- ZnIr2Se4 in Fd-3m, (311) surface: r2SCAN+rVV10 (remark: may be polar) surface energy per unit area 1.2 J/m^2
- BeIr2Pt6Si3 (001) in P-4m2, No. 115: r2SCAN surface energy per unit area 2.0 J/m^2
- Al2CY6 (331) in Fm-3m, No. 225: r2SCAN surface energy per unit area 1.2 J/m^2
- Ge3La5N (100) in P4/ncc, No. 130: PBEsol surface energy per unit area 0.8 J/m^2
- CuAl2-type Ta2Ni in I4/mcm, (111) surface, no spin: r2SCAN surface energy per unit area 3.0 J/m^2
- LiBO2 in Pnma, (010) surface: r2SCAN+rVV10 surface energy per unit area 0.4 J/m^2
- LaY3Rh3PtSbTe3 in R3m, (11-20) surface: r2SCAN+rVV10 surface energy per unit area 1.2 J/m^2
- defect chalcopyrite In2Te4Zn (110): r2SCAN+rVV10 (remark: may be polar) surface energy per unit area 0.5 J/m^2
- S4Sc2Sn (102) in Pnma, No. 62: r2SCAN surface energy per unit area 0.6 J/m^2
- Zr3W4N12 in P4/nbm, (101) surface: r2SCAN (remark: perhaps lowered by a distortion) surface energy per unit area 1.3 J/m^2
- GeO25Ta8Te (101) in I-4, No. 82: r2SCAN (remark: may be polar) surface energy per unit area 1.2 J/m^2
- AlGaY (0001) in P63/mmc, No. 194: r2SCAN surface energy per unit area 1.4 J/m^2
- Hg2Se3Zn3 (010) in Pmm2, No. 25: r2SCAN+rVV10 surface energy per unit area 0.3 J/m^2
- O6SnSrTe (11-22) in P312, No. 149: r2SCAN surface energy per unit area 1.1 J/m^2
- AgCd3 (213) in I4/mmm, No. 139: r2SCAN (remark: perhaps lowered by a distortion) surface energy per unit area 0.5 J/m^2
- Cs7Ga4HfLu3O16 (101) in P-4, No. 81: r2SCAN (remark: may be polar) surface energy per unit area 0.8 J/m^2